- InGa5Al2P2As6 in Fmm2, -4.5% biaxial strain in the (001) plane, other dimensions held: DFT (r2SCAN) hole mass (harmonic mean over directions) 0.211 m_e, energy relative to the unstrained cell 55.62 meV/atom, mean in-plane stress, positive in tension -9.486 GPa
- Ba4SiF4 in C2/m, No. 12: PET-MAD-S 1.6 (machine-learned potential) bulk modulus 31 GPa